DFT results

AlY3Sb4 (space group R3m, No. 160) / BLYP / volume 41.0 Å³ per atom
ZnRh2Nb (space group Fmmm, No. 69) / HSE06 / theoretical band gap 0.00 eV
La3PS2 (space group Immm, No. 71) / HSE06 / lowest optical phonon at the zone centre (negative if imaginary) 95.58 cm⁻¹
Tl2H2I3Br (space group Fmm2, No. 42) / HSE06 (remark: without LO-TO splitting) / top optical phonon 1554 cm⁻¹